Calculated properties

formula & space group & theory & result \\
\hline
Ca(SCN)2·4H2O & No. 154 & r²SCAN+rVV10 & square root of the c-axis mean-square displacement (MSD) of Ca at 298 K 0.119 angstrom; rms thermal displacement of Ca atoms normal to the c axis at 298 K 0.139 angstrom; square root of the c-axis mean-square displacement (MSD) of C at 298 K 0.139 angstrom; rms thermal displacement of C atoms normal to the c axis at 298 K 0.152 angstrom; square root of the c-axis mean-square displacement (MSD) of O at 298 K 0.166 angstrom; rms thermal displacement of O atoms normal to the c axis at 298 K 0.155 angstrom \\
Ba2(C3O3N3)(OCN) & P-1 & r2SCAN & RMS atomic displacement (O, a axis, 298 K) 0.108 angstrom; root mean square displacement (RMSD) of O along the crystallographic b axis at 298 K 0.111 angstrom; square root of the c-axis mean-square displacement (MSD) of O at 298 K 0.152 angstrom; RMS atomic displacement (N, a axis, 298 K) 0.106 angstrom; root mean square displacement (RMSD) of N along the crystallographic b axis at 298 K 0.105 angstrom; square root of the c-axis mean-square displacement (MSD) of N at 298 K 0.139 angstrom \\
ScAlWO6 & No. 163 & r2SCAN & square root of the c-axis mean-square displacement (MSD) of O at 298 K 0.072 angstrom; rms thermal displacement of O atoms normal to the c axis at 298 K 0.068 angstrom \\
Rb2WBr6 & No. 12 & r²SCAN+U+rVV10 & RMS atomic displacement (Br, a axis, 298 K) 0.183 angstrom; root mean square displacement (RMSD) of Br along the crystallographic b axis at 298 K 0.181 angstrom; square root of the c-axis mean-square displacement (MSD) of Br at 298 K 0.182 angstrom \\
BaBPO5 & No. 152 & r2SCAN & square root of the c-axis mean-square displacement (MSD) of O at 298 K 0.091 angstrom; rms thermal displacement of O atoms normal to the c axis at 298 K 0.103 angstrom \\
SrCuScS3 & No. 63 & r2SCAN & RMS atomic displacement (Sr, a axis, 298 K) 0.082 angstrom; root mean square displacement (RMSD) of Sr along the crystallographic b axis at 298 K 0.095 angstrom; square root of the c-axis mean-square displacement (MSD) of Sr at 298 K 0.140 angstrom; RMS atomic displacement (Cu, a axis, 298 K) 0.107 angstrom; root mean square displacement (RMSD) of Cu along the crystallographic b axis at 298 K 0.105 angstrom; square root of the c-axis mean-square displacement (MSD) of Cu at 298 K 0.101 angstrom \\
NaTa3O8 & Ibam & r2SCAN & RMS atomic displacement (O, a axis, 298 K) 0.077 angstrom; root mean square displacement (RMSD) of O along the crystallographic b axis at 298 K 0.080 angstrom; square root of the c-axis mean-square displacement (MSD) of O at 298 K 0.077 angstrom \\
CuAu-ordered InGaP2 & No. 115 & r2SCAN & square root of the c-axis mean-square displacement (MSD) of In at 298 K 0.092 angstrom; rms thermal displacement of In atoms normal to the c axis at 298 K 0.094 angstrom; square root of the c-axis mean-square displacement (MSD) of Ga at 298 K 0.090 angstrom; rms thermal displacement of Ga atoms normal to the c axis at 298 K 0.090 angstrom; square root of the c-axis mean-square displacement (MSD) of P at 298 K 0.086 angstrom; rms thermal displacement of P atoms normal to the c axis at 298 K 0.086 angstrom \\
YZn5 & No. 191 & r2SCAN & square root of the c-axis mean-square displacement (MSD) of Y at 298 K 0.099 angstrom; rms thermal displacement of Y atoms normal to the c axis at 298 K 0.088 angstrom; square root of the c-axis mean-square displacement (MSD) of Zn at 298 K 0.082 angstrom; rms thermal displacement of Zn atoms normal to the c axis at 298 K 0.103 angstrom \\
Ba2SrO3 & No. 164 & r2SCAN & square root of the c-axis mean-square displacement (MSD) of Ba at 298 K 0.094 angstrom; rms thermal displacement of Ba atoms normal to the c axis at 298 K 0.091 angstrom; square root of the c-axis mean-square displacement (MSD) of Sr at 298 K 0.084 angstrom; rms thermal displacement of Sr atoms normal to the c axis at 298 K 0.090 angstrom; square root of the c-axis mean-square displacement (MSD) of O at 298 K 0.106 angstrom; rms thermal displacement of O atoms normal to the c axis at 298 K 0.106 angstrom \\
Ca5TaN5 & No. 57 & r2SCAN & RMS atomic displacement (Ca, a axis, 298 K) 0.082 angstrom; root mean square displacement (RMSD) of Ca along the crystallographic b axis at 298 K 0.083 angstrom; square root of the c-axis mean-square displacement (MSD) of Ca at 298 K 0.081 angstrom; RMS atomic displacement (Ta, a axis, 298 K) 0.063 angstrom; root mean square displacement (RMSD) of Ta along the crystallographic b axis at 298 K 0.060 angstrom; square root of the c-axis mean-square displacement (MSD) of Ta at 298 K 0.060 angstrom \\
Ba2ZnSb2 & No. 72 & r²SCAN+rVV10 & RMS atomic displacement (Sb, a axis, 298 K) 0.110 angstrom; root mean square displacement (RMSD) of Sb along the crystallographic b axis at 298 K 0.107 angstrom; square root of the c-axis mean-square displacement (MSD) of Sb at 298 K 0.103 angstrom \\